Compound; Symmetry; Functional; Result
C8H9NO9Zn; P-1, #2; HSE; "computed least direct gap 3.70 eV; computed band gap with spin-orbit coupling 3.68 eV"
Y4RuZn3 intermetallic; Pmmm, #47; r²SCAN; "interband ε2 (0.5 eV) 61; interband ε2 (0.75 eV) 31; interband ε2 (1 eV) 19; interband ε2 (1.25 eV) 15; interband ε2 (1.5 eV) 12; interband ε2 (2 eV) 17"
Ag2GeHgS2Se2; C2, #5; r2SCAN+SOC; "valence spin splitting 22 meV; valence spin splitting coefficient α 0.90 eV Å; conduction spin splitting 0.00 meV; conduction spin splitting coefficient α 0.27 eV Å"
Cl6LiSbSn; P312, #149; r2SCAN+rVV10; distance to the next valence band 1.70 eV